Computed values

| Crystal | Case | Functional | Electronic energy of the triplet state with respect to the singlet state [eV] |
|---|---|---|---|
| gaseous Mn(NH2)(CO)3 | name: amidotricarbonylmanganese | PBE0-D3(BJ)//ωB97X-D3(BJ) | 0.35 |